Q: What does r2SCAN meta-GGA give for Hf$_{2}$OsSi$_{2}$ (C2/m)?
A: The average volume per atom is 17 Å³ per atom.

Q: What does DFT (PBEsol) give for PbHg2Sc3Hf3N5 (P3m1)?
A: The heat of formation is -1.5 eV per atom.

Task: estimate the r²SCAN+rVV10 result for Li$_{2}$Mo$_{6}$Se$_{3}$S$_{3}$ (P$\bar{3}$).
Answer: rigidity modulus 19 GPa and Young's modulus (Y) 49 GPa

Q: What does HSE06 hybrid DFT give for Ba$_{32}$Y$_{15}$AgO$_{46}$(O$_{2}$)F$_{16}$ (Cm)?
A: The computed bandgap is 3.6 eV.

Q: What does HSE06 hybrid DFT give for Sc4Nb4F27 (I4/mmm)?
A: The computed bandgap is 0.0 eV.

Task: estimate the r2SCAN meta-GGA result for a (001)-oriented Si$_{6}$O$_{11}$S$_{2}$ surface (C2).
Answer: surface energy σ 1.3 J/m2

Task: estimate the the study of adsorption in HSE06+D4 (starting from r²SCAN's structures) result for the (10-1) surface of SrCa3GeSi (P21/m).
Answer: energy change on sulfur adsorption using the HSE06 hybrid functional with Grimme's D4 dispersion -2.72 eV

Q: What does r2SCAN meta-GGA give for Na$_{3}$Ga(PO$_{4}$)$_{2}$ (P$\bar{1}$)?
A: The magnetization M is 0.0 μ_B/atom.

Task: estimate the r2SCAN meta-GGA result for Ti$_{8}$Re$_{2}$Os$_{7}$Si$_{2}$ (I4/mmm).
Answer: average volume per atom 14 Å³ per atom

Task: estimate the r²SCAN+U+rVV10 result for CoO$_{2}$ (P$\bar{3}$1m).
Answer: computed bandgap 1.6 eV

Q: What does r²SCAN+U give for Mg3Mo7O24 (R3)?
A: The density is 3.03 g/cm^3 and the decomposition energy (negative if stable) is 38 meV per atom.

Task: estimate the r2SCAN meta-GGA result for the (110) surface of Na2S2O7 (C2).
Answer: surface energy σ 0.2 J/m2